{"formula": "(001)-oriented ferroelectric KNbO3 film (P4mm) sandwiched between short-circuited iridium-terminated IrAl(001) electrodes", "case": "16 cation planes thick, ending in NbO2 below and KO above, CsCl-type IrAl strained to fit the film, abrupt single-domain model, polarized toward the top interface, at the interface that the polarization points toward", "xc": "r²SCAN+rVV10", "remark": "not checked against measurements; the electrode is strained by up to 6.1%", "areal density of O(film)–Ir(electrode) contacts [per nm²]": 6.3, "smallest interatomic separation between film-side O and electrode-side Ir [Å]": 2.18, "mean contact distance between the film's oxygen and the electrode's iridium atoms [Å]": 2.18, "areal density of K(film)–Ir(electrode) contacts [per nm²]": 31.7, "smallest interatomic separation between film-side K and electrode-side Ir [Å]": 2.67, "mean contact distance between the film's potassium and the electrode's iridium atoms [Å]": 3.51}